DFT results

Q: What does PW91 give for trigonal NbWMo (P3m1) (at p = 6 GPa)?
A: The D(E) averaged from about 0.2 eV below to about 0.2 eV above E$_{F}$ is 0.494 states/eV per atom and the Fermi-surface average of v$_{F}$ is 7.913 10⁵ m/s.

Q: What does r2SCAN give for Ca2PbHf3O9 (P4/mmm)?
A: The calculated E$_{g}$ (direct) is 3.362 eV.

Q: What does r2SCAN give for Y2ScGaN4 (R-3m) (-1.5% uniaxial strain along [1-100])?
A: The hole effective mass m$_{h}$* harmonically averaged over directions is 0.605 m_e, the strain-induced change in total energy is 1.880 meV per atom and the uniaxial stress (+ tensile, − compressive) is -3.060 GPa.

Q: What does LDA give for AlBNSb (P3m1)?
A: The V/N is 15.2 Å³/atom.